First-principles data

the monoclinic ZrNbNiP(010) surface [P2₁/m] (3.6 Å thick layer) was studied in HISS, where its calculated band gap E_g equals 0.00 eV.

Within HSEsol, tetragonal Cs₃Ag₂Cl₃IBr [I4̄m2] is found to have a calculated band gap E_g of 2.70 eV.

Within hybrid DFT (HSE06), the (010) surface of Ta2W4Mo [Cm] (4.5 Å film) is found to have a calculated band gap E_g of 0.00 eV.

Within HSE03, a (010)-oriented slab of CaMg₅Sn₆ (thickness ≈ 14 Å, indexed as {110} in the underlying tetragonal cell) is found to have a calculated band gap E_g of 0.00 eV.

tetragonal BaPtIn₃ [I4mm] was studied in DFT (PBEsol), where its calculated band gap E_g equals 0.00 eV.

Within hybrid DFT (HSE06), the (100) surface of B5As3Sb2 [C2] (11.7 Å film) is found to have a calculated band gap E_g of 0.72 eV.

Within optB86b-vdW, the (100) surface of Cu2In2Sb [C2/m] (12.9 Å film) is found to have a calculated band gap E_g of 0.00 eV.

Within hybrid DFT (HSE06), the monoclinic BiAlTe₃(010) surface [P2₁/m] (8.3 Å thick layer) is found to have a calculated band gap E_g of 1.54 eV.